First-principles data

Y5MgRu4 (P4/mmm)
functional: r2SCAN
imaginary part of the interband dielectric function at 0.5 eV: 63
imaginary part of the interband dielectric function at 0.75 eV: 24
imaginary part of the interband dielectric function at 1 eV: 15
imaginary part of the interband dielectric function at 1.25 eV: 16
imaginary part of the interband dielectric function at 1.5 eV: 15
imaginary part of the interband dielectric function at 2 eV: 12

Sr2Au7Sn (P-4m2)
functional: r2SCAN
distance between nearest gold atoms: 2.66 angstrom
Au–Sn nearest-neighbor distance: 2.85 angstrom
Sr–Au nearest-neighbor distance: 3.25 angstrom